Calculated properties

compound; case; theory; remark; result; experiment
beta-Ga2O3; spin polarization neglected; r²SCAN; -; formation enthalpy -2.09 eV per atom; Ga2O3 (C2/m): formation enthalpy = -1083.3 kJ/mol (298 K)
Nb3Ge (110) (Pm-3n)/LaAlO3 (11-20) (R-3c) Schottky contact; -; r2SCAN+rVV10 with HSE06 band edges; this method failed a lab check: a barrier's change between two metals on one substrate; "n-type Schottky barrier 0.930 eV; p-type Schottky barrier 4.31 eV"; -
MgI2/MoSeS van der Waals heterostructure; -; HSE06 with r2SCAN's spin-orbit shift; -; "calculated bandgap of MoSeS 1.94 eV; calculated bandgap of MgI2 4.25 eV"; -
ZrB12 (110) (Fm-3m)/TiAlN2 (001) (P4/mmm) [rock salt (100)]; -; r2SCAN+rVV10; -; "ideal work of separation 3.01 J m⁻²; shortest nearest-neighbour distance across the interface 1.61 Å; contact potential 2.54 eV"; -
Dy (0001) (P63/mmc)/Er (0001) (P63/mmc); -; r2SCAN+rVV10; -; "ideal work of separation 2.63 J m⁻²; shortest nearest-neighbour distance across the interface 3.48 Å; contact potential 0.000539 eV"; -
P21/c SrBiO3(10-1) on P-4m2 InGaAs2(112) [zincblende (110)], fit 4; -; r2SCAN+rVV10; -; "ideal work of separation 1.63 J m⁻²; shortest nearest-neighbour distance across the interface 1.81 Å; dipole potential step across the interface -0.384 eV"; -
MoSi2 (101) (I4/mmm)/V2O5 (001) (P21/m); -; r2SCAN+rVV10; this method failed a lab check: work of separation; ideal work of separation 1.87 J m⁻²; -
Bi3Se4 (0001) (R-3m)/Al2O3 (0001) (R-3c) Schottky contact; -; r2SCAN+rVV10 with HSE06 band edges; this method failed a lab check: a barrier's change between two metals on one substrate; "n-type Schottky barrier 6.26 eV; p-type Schottky barrier 1.93 eV"; -
film of MoTe2 (0001) (P63/mmc) on TiO2 (100) (P42/mnm), lattice match 2; -; r2SCAN+rVV10 with HSE06 band edges; -; "hole barrier from MoTe2 into TiO2 2.76 eV; electron barrier from TiO2 into MoTe2 0.595 eV"; -
CuAl2 (101) (I4/mcm)/Rh2P (100) (Fm-3m), lattice match 2; -; r2SCAN+rVV10; -; "ideal work of separation 4.83 J m⁻²; shortest nearest-neighbour distance across the interface 2.39 Å; contact potential -0.143 eV"; -
ZrTe3 (001) (P21/m)/TiSi (001) (Pnma); -; r2SCAN+rVV10; -; "ideal work of separation 0.974 J m⁻²; shortest nearest-neighbour distance across the interface 2.79 Å; contact potential 0.975 eV"; -
film of Cu2WS4 (001) (I-42m) on SrTiO3 (100) (Pm-3m); -; r2SCAN+rVV10 with HSE06 band edges; -; "hole barrier from Cu2WS4 into SrTiO3 0.0372 eV; electron barrier from SrTiO3 into Cu2WS4 -0.996 eV"; -